the reaction TiN* → Ti* + N* on N/Ti-terminated TiN(100) was studied in rev-vdW-DF2, where its Ti-N bond length in the transition state (breaking bond) equals 3.34 Å, its modulus of the imaginary harmonic frequency of the transition structure on a rigid slab equals 68 1/cm, its net adsorbate charge at the transition state from Bader analysis equals -0.24 e and its ZPE(TS) − ZPE(reactant state) equals -0.02 eV.